DFT results

ordered Hf0.5Zr0.5O2 [Pc], Hf-site W adjacent to an O monovacancy, polar orthorhombic phase, Hf and Zr in alternate (001) planes, charge +1, spin 1/2, on the O site with 2 Hf and 2 Zr at a mean 2.19 Å, about C1 symmetry, nucleus: W with 6 O at 1.94 to 2.16 Å, part of the defect and with the most spin; HSE; atomic spin population (Voronoi partitioning): 0.838 electrons; s-orbital spin population in the atom's PAW sphere: 0.052 electrons; site-projected net spin of p character (PAW sphere): 0.003 electrons; atomic d spin population ρ_d (PAW sphere): 0.778 electrons
c-Si, substitutional Se dopant adjacent to the Cl interstitial, charge 0, spin 1/2, about Cs symmetry, nucleus: Si with 3 Si at 2.33 to 2.36 Å and 1 Se at 2.46 Å, with the most spin, mean of 2 alike; r2SCAN on HSE06 geometries (remark: probably depends on the cell's size; sensitive to the k-mesh); atomic spin population (Voronoi partitioning): 0.063 electrons
m-HfO2, Hf-site Ti adjacent to the F interstitial, charge -2, spin 1/2, about C1 symmetry, nucleus: Hf with 7 O at 2.06 to 2.24 Å, 3.37 Å from the atom with the most spin; PBEsol on HSE06 geometries; atomic spin population (Voronoi partitioning): 0.009 electrons
rutile SnO2 [P42/mnm], Sn-site Co, charge -1, spin 2, about D2h symmetry, nucleus: Sn with 6 O at 2.06 to 2.07 Å, 5.86 Å from the atom with the most spin, mean of 4 alike; PBEsol on HSE06 geometries; atomic spin population (Voronoi partitioning): 0.000 electrons
4H-SiC [P63mc], Mo interstitial, 4H polytype, charge +2, spin 1, about Cs symmetry, nucleus: Si with 4 C at 1.88 to 1.89 Å, 3.66 Å from the atom with the most spin, mean of 2 alike; PBEsol on HSE06 geometries (remark: the ground state is unsure); atomic spin population (Voronoi partitioning): 0.008 electrons
cubic Y2O3 [Ia-3], Al on Y's site next to Ca on Y's site, charge 0, spin 1/2, on the Y site with 6 O at a mean 2.28 Å and the Y site with 6 O at a mean 2.28 Å, about C1 symmetry, nucleus: Y with 6 O at 2.22 to 2.40 Å, 2.22 Å from the atom with the most spin; r2SCAN on HSE06 geometries (remark: a lower, rearranged state exists); atomic spin population (Voronoi partitioning): -0.014 electrons
diamond (C), substitutional Si dopant adjacent to the C self-interstitial, charge +1, spin 1/2, about Cs symmetry, nucleus: C with 3 C at 1.30 to 1.44 Å, part of the defect and with the most spin; r2SCAN on HSE06 geometries; atomic spin population (Voronoi partitioning): 0.597 electrons
zinc-blende SiGe [F-43m], Cd on Si's site, an ordered alloy, charge -1, spin 1/2, about Cs symmetry, nucleus: Cd with 4 Ge at 2.51 to 2.63 Å, part of the defect, 2.63 Å from the atom with the most spin; PBEsol on HSE06 geometries (remark: sensitive to the k-mesh); atomic spin population (Voronoi partitioning): 0.076 electrons
zincblende GaP [F-43m], P-site S adjacent to P-site S, charge +1, spin 1/2, about C2v symmetry, nucleus: P with 4 Ga at 2.36 Å, 5.97 Å from the atom with the most spin, mean of 4 alike; r2SCAN on HSE06 geometries (remark: this charge is never the stable one); atomic spin population (Voronoi partitioning): 0.009 electrons
hexagonal GaN, Ga-site In adjacent to Ga-site Mn, charge +1, spin 3/2, about C1 symmetry, nucleus: Mn with 4 N at 1.86 to 1.93 Å, part of the defect and with the most spin; PBEsol on HSE06 geometries; atomic spin population (Voronoi partitioning): 2.695 electrons
hexagonal La2O3 [P-3m1], La-site Y, charge -1, spin 1/2, about Cs symmetry, nucleus: La with 7 O at 2.37 to 2.90 Å, 3.73 Å from the atom with the most spin, mean of 2 alike; r2SCAN on HSE06 geometries (remark: the defect's images may have set the spin's place); atomic spin population (Voronoi partitioning): 0.074 electrons
w-AlN, N-site C adjacent to Al-site Si, charge +1, spin 1/2, about Cs symmetry, nucleus: C with 1 Si at 1.82 Å and 3 Al at 1.99 to 2.11 Å, part of the defect and with the most spin; r2SCAN on HSE06 geometries; atomic spin population (Voronoi partitioning): 0.589 electrons